Computed values

r2SCAN gives zirconium nickel boride (ZrNiB<sub>4</sub>) (Cmmm) an E<sub>f</sub> of -0.61 eV/atom. N12 predicts that CaIrZn intermetallic (Imma) has a density of electronic states g(E) within roughly 0.2 eV on either side of the Fermi level of 0.741 states/eV per atom.